Calculated properties

adsorbate-free β-Si<sub>3</sub>N<sub>4</sub>(0001), C atom (in C8H19N2Si; bonded to 3 H and C; one of 6 alike) of reacted SiH2(NHtBu)2 (split into C8H19N2Si (on N and Si), H (on Si) and 2 × H (on N)), surface concentration Γ = 0.67 nm⁻² by PBEsol ΔSCF on r²SCAN+rVV10 geometries (remark: not checked against measurements; the surface is metastable, as it has a lower form; other products may be lower) → core-level C 1s binding-energy shift (relative to C bonded to 3 H and C in gaseous SiH2(NHtBu)2) -0.32 eV
V_O+NH defect near the interface of monoclinic-phase HfO<sub>2</sub>(001) on amorphous SiO<sub>2</sub>, 0.7 Å from interface 1, on the monoclinic HfO<sub>2</sub> side by HISS (remark: one site in one model; the same calculation in HSE06 missed its lab check) → E<sub>t</sub> − E<sub>V</sub> (+2/0, m-HfO<sub>2</sub>) 2.71 eV
Cl-covered Si<sub>0.5</sub>Ge<sub>0.5</sub>(100)(2×1) (two Cl per dimer, one on each atom), recoil ejection of SiCl from the surface, kick 25° from the outward normal at a random open azimuth to the group SiCl as a whole, which has 3 Si-Ge bonds to the surface and whose Si lies 2.03 Å below the highest atom, 1.22 nm² cell at 0 K, one trajectory after a recoil of 7.851 eV by r²SCAN molecular dynamics → mag. moment on the SiCl (atomic spheres, 135.42 fs) 0.15 μB, mag. moment on the SiCl (atomic spheres, 165.8 fs) 0.18 μB, mag. moment on the SiCl (atomic spheres, 200.35 fs) 0.22 μB, mag. moment on the SiCl (atomic spheres, 235.75 fs) 0.27 μB
tetragonal Nb<sub>4</sub>N<sub>3</sub> in I4/mmm, substitutional Si on the N site, most favorable crystallographically distinct site, rich conditions limited only by the pure elements or spontaneous vacancies, no other intermetallics or compounds included by r²SCAN (remark: not checked against measurements) → defect formation energy of dissolved Si, Nb-rich chemical potentials, bulk Si reference 2.93 eV, defect formation energy of dissolved Si, N-rich chemical potentials, bulk Si reference 5.10 eV
amorphous indium gallium zinc oxide with an atomic ratio of In:Ga:Zn = 2:1:2, O atom (bonded to 2 In and 2 Zn; 2.67 Å from the defect) at an O vacancy holding two H (charge +2; as one H on metal and a hydroxyl; the missing O was bonded to 2 In and 1 Zn; nearest metals In at 1.8 Å, Zn at 2.5 Å, Zn at 2.7 Å, In at 2.8 Å and Zn at 3.2 Å) by r²SCAN (remark: such values missed their lab check; a learned potential made the glass; the structure isn't a minimum in HSE06; includes a lasting rearrangement of the glass) → ¹⁷O C_Q 2.51 MHz, quadrupolar asymmetry 0.49
diffusion of the pair of substitutional Sb and a vacancy on Si sites along the coincidence interface of tetragonal WSi2(110) with Ti-terminated TiN(111), 4:9 coincidence cell, rotation angle 0.2°, TiN strained by 1.2% and 0.4% by r²SCAN (remark: this method missed its lab check; an idealized interface) → migration energy along [-111] 2.63 eV, in-plane migration barrier perpendicular to [-111] 2.63 eV, lowest-direction migration energy relative to bulk 1.57 eV, migration barrier in the easiest direction minus the bulk's, plus the segregation energy 0.46 eV
aluminium antimonide, Ag interstitial by DD-RSH-CAM → closest silver–aluminum distance, charge state +1 2.74 angstrom, closest silver–aluminum distance, charge state 0 2.71 angstrom
interstitial H near the interface of amorphous SiO2 on β-Ga2O3(010), 0.0 Å into the β-Ga2O3 from interface 2, bonded to 1 O at charge +1, bonded to 1 Ga at charge -1, Fermi level at the VBM of β-Ga2O3, against H2 molecules by r²SCAN (remark: one site in one model; the H stays a proton, with its electrons on the stack's own atoms; not checked against measurements) → ΔH<sub>f</sub> (q = 0) -0.63 eV
formation of 2 H* from surface-bound H<sub>2</sub> on the (111) facet of Ir with NH already adsorbed at an areal density of 7.8 nm⁻², lateral cell area: 1.03 nm² by harmonic transition-state theory on optB88-vdW//rev-vdW-DF2 (remark: the same calculation in rev-vdW-DF2 missed its lab check on clean surfaces' barriers; the layer rearranges into a lower form than its reference; the layer has a lower arrangement that the search missed; the barrier may be too high, as the path starts above the reactants' lowest state; counts from the reactant's rearranged layer; the top may be too high, as its layer is in a higher form than the reactant's; the saddle is mainly another motion than the bond's breaking) → log10 of the rate constant of the forward reaction in s⁻¹ at 200 °C 5.5, log10 of the rate constant of the forward reaction in s⁻¹ at 300 °C 6.8, log10 of the rate constant of the forward reaction in s⁻¹ at 400 °C 7.6
tetragonal tantalum trialuminide in I4/mmm, TiAl3-type (D022) structure, pulled in tension along [001] under a constant hydrostatic pressure of 4 GPa, other stresses allowed to relax, with stress and strain zeroed at the pressurized state by r²SCAN (remark: past the first instability in r2SCAN) → lateral strain ε<sub>lat</sub> parallel to [100] at 17.5% axial extension -1.7 %, lateral strain ε<sub>lat</sub> parallel to [100] at 20% axial extension -1.8 %, lateral strain ε<sub>lat</sub> parallel to [100] at 22.5% axial extension -2.0 %, lateral strain ε<sub>lat</sub> parallel to [100] at 25% axial extension -2.1 %, lateral strain ε<sub>lat</sub> parallel to [100] at 27.5% axial extension -2.2 %, lateral strain ε<sub>lat</sub> parallel to [100] at 30% axial extension -2.3 %
transition state of the gas-phase insertion NbH3Cp2 + SiF2 → NbH2(SiHF2)Cp2, singlet pathway by ωB97X-D3(BJ) → r_Nb–H (breaking bond) 1.80 angstrom, Mayer bond order of the breaking Nb–H bond 0.54, r_Nb–Si (forming bond) 2.81 angstrom, BO_Mayer(Nb–Si) of the forming bond 0.80, r_Si–H (forming bond) 1.73 angstrom, BO_Mayer(Si–H) of the forming bond 0.39
amorphous indium gallium zinc oxide with an atomic ratio of In:Ga:Zn = 2:1:1, O atom (bonded to 4 In; 2.87 Å from the defect) at an O vacancy holding two H (charge 0; as two H on metals; the missing O was bonded to 1 In, 2 Ga and 1 Zn; nearest metals Ga at 1.7 Å, Zn at 1.8 Å, In at 2.2 Å, Ga at 3.1 Å and In at 3.7 Å) by HSE06 on r²SCAN geometries (remark: such values missed their lab check; a learned potential made the glass) → ¹⁷O C_Q -1.21 MHz
Ti at the coincidence-site interface formed by Ru(0001) and WC-structure TaN(0001) with N termination, A = 1.01 nm² per solute, coincidence lattice of 16:13 surface meshes, azimuthal rotation 13.9°, TaN strained by 2.2% and 2.2% by r²SCAN (remark: this method missed its lab check; an idealized interface, with no sites tried inside the TaN; the fracture surfaces are metastable) → solute-induced change in the work of separation per solute atom in the Rice-Wang model, solute on the TaN side after fracture (negative = embrittling) -0.64 eV, ΔW<sub>sep</sub> (solute on the TaN fracture surface) -0.10 J/m²
the aqueous cleavage of the Si-Cl bond of SiH3-Cl by HF2⁻, 3 further explicit waters, etchant at 1 mol/L, associative path by ωB97M-V/SMD//B3LYP-D4 (remark: this method missed its lab check; no saddle was found, so a constrained structure stands in for it) → Gibbs free energy of TS2 (Si–Cl bond cleavage) relative to the separated reactants at 25 °C -20.3 kJ/mol
hydroxyl-covered monoclinic HfO<sub>2</sub>(001) with 7.6 bridged OH groups per nm², band of the O-H stretch of weakly hydrogen-bonded OH bonded to two Hf (the higher in wavenumber of 2 such; one mode per cell) at the reacting site after the step O-H* + (O)2HfCl2* → (O)3HfCl* + HCl (earlier: HfCl4 binds at O-H and loses Cl as HCl, then the grafted group loses Cl as HCl to another O-H; one surface proton had also moved), A<sub>cell</sub> = 1.1 nm² by PBEsol (remark: not checked against measurements; the product may have lower forms) → infrared intensity per cell for polarization perpendicular to the surface 23 km/mol
six-coordinated surface site of GaF<sub>3</sub>(01-12), reaction Ga* + F* + C2H6(g) → Ga(C2H5)* + HF(g) at a top Ga atom (originally bonded to 6 F), A = 2.01 nm² per surface cell by HSE06-D3(BJ)//r²SCAN+rVV10 (remark: not checked against measurements; a state may be metastable) → reaction energy of the ligand's uptake 0.70 eV
elementary step SiH<sub>3</sub>Cl* → SiH<sub>3</sub>* + Cl* on NiSi(111) (Ni/Si termination, CH<sub>2</sub>CHCH<sub>2</sub> precoverage 1.7 nm⁻²), lateral cell area: 1.16 nm² by harmonic transition-state theory on rev-vdW-DF2 (remark: this method missed its lab check on clean surfaces' barriers) → log10 of the rate constant of the forward reaction in s⁻¹ at 200 °C 10.2, log10 of the rate constant of the forward reaction in s⁻¹ at 300 °C 10.5, log10 of the rate constant of the forward reaction in s⁻¹ at 400 °C 10.8, log10 of the reverse reaction rate per site in s⁻¹ at unit coverages and 300 °C -1.0, log10 of the reactive sticking probability at 300 °C, assuming no blocking by the layer -1.3
α-cristobalite SiO2(101) with 4.9 single silanols per nm², band of the symmetric C-H stretch of CH3 bonded to C (one mode per cell) at the reacting site after the step O-H* + SiMe3(OEt) → O-SiMe2(OEt)* + CH4, 1.6 nm² cell by rev-vdW-DF2 (remark: such values missed their lab check in r2SCAN+rVV10; the product may have lower forms) → vibrational frequency in the harmonic approximation 2950 cm⁻¹
Sr/Sn co-substituted GaN in the layered hexagonal phase, kept flat, with cation-site fractions of 12.5% and 12.5%, respectively, no applied stress, one SQS realization with cell contents Ga<sub>36</sub>Sr<sub>6</sub>Sn<sub>6</sub>N<sub>48</sub> by r²SCAN+rVV10 (remark: not checked against measurements) → energy difference from the wurtzite phase, E − E<sub>wurtzite</sub> 382.1 meV per formula unit
an extra Rh atom in phosphosilicate glass with one P to eight Si, charge 0, mean over cells' lowest sites by r²SCAN+rVV10 on r²SCAN geometries (remark: not checked against measurements; the glass is a bond-switching model) → E<sub>sol</sub> (ref. bulk Rh) 3.22 eV, incorporation energy relative to an isolated Rh atom -2.57 eV
gaseous ZnPh2, name: diphenylzinc by binary-encounter-Bethe (BEB) theory on G0W0 levels//ωB97X-D3(BJ) (remark: not checked against measurements) → peak position of the electron-impact ionization cross section 73 eV
gaseous SiI(NMe2), name: (dimethylamido)iodosilicon by binary-encounter-Bethe (BEB) theory on G0W0 levels//ωB97X-D3(BJ) (remark: not checked against measurements) → ionization rate constant K<sub>iz</sub> for Maxwellian electrons at T<sub>e</sub> = 2 eV 9.6e-16 m³/s, ionization rate constant K<sub>iz</sub> for Maxwellian electrons at T<sub>e</sub> = 3 eV 6.3e-15 m³/s, ionization rate constant K<sub>iz</sub> for Maxwellian electrons at T<sub>e</sub> = 5 eV 3.4e-14 m³/s, ionization rate constant K<sub>iz</sub> for Maxwellian electrons at T<sub>e</sub> = 10 eV 1.5e-13 m³/s
bare GaAs(110) surface, surface As atom (bonded to 2 Ga and As; 1.0 Å above the adsorbate-free surface's top heavy atom) beside reacted SF6 (split into F3S (with no bond to the surface) and 3 × F (on Ga)), surface concentration Γ = 0.74 nm⁻² by HSE06 ΔSCF on r²SCAN+rVV10 geometries (remark: its lab check passed, but had no case like this; its calibration, in a metal, may not carry over; other products may be lower) → As 3d5/2 binding energy (referenced to the vacuum level of the adsorbate-free surface, calibrated to one measured line) 46.07 eV
otherwise adsorbate-free GaSb(110) surface, reaction Ga(C2H5)2* → GaC2H5* + H* + C2H4(g) (β-hydride elimination; the group's β H atom goes to a surface Ga atom that is three or more bonds from its site) at two bonded surface atoms (Ga-H and Sb-Ga(C2H5)2), lateral cell area of 1.58 nm² by r²SCAN+rVV10 → transition-state interatomic distance of the H–Ga bond made in the reaction 2.00 angstrom, d(C–H) at the TS (bond cleaved) 1.67 angstrom, TS bond length of the shorter of the two Ga–C bonds that are cleaved 2.11 angstrom, TS bond length of the longer of the two Ga–C bonds that are cleaved 2.39 angstrom, lower bound on the imaginary mode frequency at the first-order saddle point 731 cm⁻¹